Computed values

Q: What does HSE06-D3(BJ)//r2SCAN+rVV10 give for the etch step (*C)3CH + NF2(g) → (*C)3C• + NHF2(g) (NF2• taking H) on diamond(111), with one H on each top C atom (0.88 nm² cell) (remark: this method missed its lab check on barriers; semilocal DFT tends to lower or remove radicals' barriers)?
A: The ETS (relative to separated reactants) is 0.92 eV and the reverse barrier from the adsorbed products is 0.15 eV.